DFT results

crystal & system & method & peak restoring force F$_{max}$ on SiBr [eV/Å] & Δz(SiBr) at peak force [Å] & SiBr exit angle relative to the normal as it clears the surface [degrees] & E$_{∥}$ of SiBr as it clears the surface [eV] & rotational and vibrational kinetic energy of SiBr on leaving the surface [eV] & lattice kinetic energy as the departing SiBr clears the slab [eV] \\
\hline
bromine-terminated silicon (100) in the 2×1 reconstruction (one Br at each end of every dimer) & recoil ejection of SiBr from the surface, kick along the outward normal to the group SiBr as a whole, which has 3 Si-Si bonds to the surface and whose Si lies 2.10 Å below the highest atom, 1.18 nm² cell at 0 K, one trajectory after a recoil of 17.36 eV & r2SCAN molecular dynamics & 4.72 & 1.28 & 4 & 0.05 & 0.53 & 0.62 \\